Simulation summary

AgF6LiTi [P-31c, trigonal] by r²SCAN+rVV10 => cell volume per atom 12.8 Å3/atom
Nb6OsPd [I4/mmm, tetragonal] by r2SCAN meta-GGA => mass density 10.46 g/cm³, ΔE vs. competing phases 67 meV atom⁻¹, cohesive energy of the solid 6.54 eV per atom, total density of states (TDOS) at E_F 0.76 per eV per atom
Pd2AuSn2 [P3m1] by DFT-LDA => net magnetization 0.00 Bohr magnetons per atom
Hf2Pd3Cu [P4mm], (001) surface by RPA, on RPBE's structures => ΔE_H* (RPA) -0.31 eV